First-principles data

[DFT (LDA)] hafnium chromium silicide (Hf2CrSi2) [C2/m], non-spin-polarized (remark: doubtful: it includes the strain energy of another functional's geometry): energy relative to the FM-initialized state = -61.30 meV per Cr atom
[SCAN+rVV10] sodium chromium sulfide (Na6CrS4) [P63mc], opposite spins on successive (0001) layers (remark: doubtful: it includes the strain energy of another functional's geometry): energy relative to the FM-initialized state = 4.38 meV per Cr atom